DFT results

When Ta2Al (P63/mmc) is calculated with DFT-LDA, the formation enthalpy is -0.11 eV/atom. Measurements on Ta2Al (P42/mnm) find a formation enthalpy of -34.2 kJ/mol, or -0.118 eV/atom (298 K, Knudsen effusion mass spectrometry).
When V2GeSi3 (Amm2) is calculated with MS-PBEl, the formation enthalpy is -0.30 eV/atom.